Calculated properties

Ru7NiV2Si6 (Fmm2), -1.5% biaxial strain in the (001) plane | r²SCAN | calculated band-gap energy: 0.0 eV
HfFeH (Pmma) | HSE (remark: doubtful: it includes the strain energy of another functional's geometry) | enthalpy of formation: -0.1 eV per atom
Rb2SCl4Br2 (I4/mmm) | HSE | calculated band-gap energy: 2.6 eV
Co5Mn3 (Pmm2) | PET-OMat-S (machine-learned potential) | cell volume per atom: 11 Å3/atom
Pb3HgZn3S7 (R3m) | r²SCAN | cell volume per atom: 26 Å3/atom
K2PdS2 (Cmc21) | HSE | threshold energy for strong absorption (10 per micrometer): 3.258 eV | reflectivity R(λ = 589 nm): 17.06 % | refractive index at a wavelength of 589 nm: 2.407 | 589 nm extinction coefficient: 0.000 | refractive index at a wavelength of 193 nm: 1.993 | 193 nm extinction coefficient: 1.248
ordered Mg0.5Zn0.5S (Pmc2_1), -2.4% uniaxial strain along [010] | GGA-PBEsol | CBM effective mass: 0.22 m0
Pb4SSeTe2 (Cmmm) | GFN1-xTB (tight binding) | cell volume per atom: 28 Å3/atom